Simulation summary

Q: What does HSE06 give for a H interstitial in zinc-blende AsGa in F-43m, no. 216 (in the q = -1 charge state) (remark: from a small supercell, whose images affect the defect strongly)?
A: The dNN(H–Ga) is 1.68 Å, the H–Ga stretching force constant for the nearest Ga atom is 6.1 eV/Å², the H–Ga distance (2nd to 4th nearest Ga atoms) is 2.47 Å, the H–Ga stretching force constant for the 2nd to 4th nearest Ga atoms is -0.6 eV/Å², the shortest H–As distance around H (×3) is 2.88 Å and the spring constant along the H–As axis for each of the 3 nearest As atoms is 0.6 eV/Å².

Q: What does r²SCAN give for a H interstitial in zinc-blende GaP (in the q = -1 charge state)?
A: The dNN(H–Ga) is 1.73 Å, the H–Ga stretching force constant for the nearest Ga atom is 3.6 eV/Å², the H–Ga distance (2nd to 4th nearest Ga atoms) is 2.36 Å, the H–Ga stretching force constant for the 2nd to 4th nearest Ga atoms is -0.8 eV/Å², the shortest H–P distance around H (×3) is 2.77 Å and the spring constant along the H–P axis for each of the 3 nearest P atoms is 1.6 eV/Å².

Q: What does r²SCAN give for a H interstitial in beta-Ga2O3 in C2/m, no. 12 (in the q = +1 charge state)?
A: The H–Ga distance (3rd nearest Ga atom) is 2.47 Å, the H–Ga stretching force constant for the 3rd nearest Ga atom is 2.1 eV/Å², the distance from H to each of its 4th through 5th closest Ga neighbors is 2.52 Å and the k_stretch(H–Ga) for the 4th–5th nearest Ga is 2.3 eV/Å².

Q: What does r²SCAN give for a substitutional H impurity at the N site in α-GaN (neutral, H relaxed off-center, resembling a vacancy-interstitial pair)?
A: The length of each of the 2 shortest H–Ga contacts, counting neighbors of H and of its unrelaxed position is 1.67 Å, the H–Ga bond-stretching force constant k (2 closest Ga among the neighbours of H and of its original site) is 4.0 eV/Å², the length of each of the 4 shortest H–N contacts, counting neighbors of H and of its unrelaxed position is 2.57 Å, the H–N bond-stretching force constant k (4 closest N among the neighbours of H and of its original site) is 2.4 eV/Å², the hydrogen–gallium separation (3rd closest Ga atom neighbouring H or its initial position) is 2.71 Å and the longitudinal spring constant between hydrogen and its 3rd nearest gallium atom among the neighbors of its relaxed and initial positions is 0.5 eV/Å².